{"compound": "monoclinic zirconia", "space_group": "P21/c, monoclinic", "system": "La_Zr–H_i pair, charge +1, spin 1/2, about C1 symmetry, nucleus: Zr with 7 O at 2.03 to 2.45 Å, 2.06 Å from the atom with the most spin", "method": "DD-PBE0 on HSE06 geometries", "remark": "a lower, rearranged state exists; the isotropic part lacks core polarization", "⁹¹Zr dipolar hyperfine term T (A∥ = a_iso + 2T) [MHz]": 0.81}